How well do first-principles methods describe ThNiIn (P-62m)?

Lattice constant a. Measurements give 7.367 Å (Fe2P type, along a). Calculations give 7.321 Å with DFT (r2SCAN).

Lattice constant c. Experiment gives 4.117 Å (Fe2P type, along c). Calculations give 4.154 Å with DFT (r2SCAN).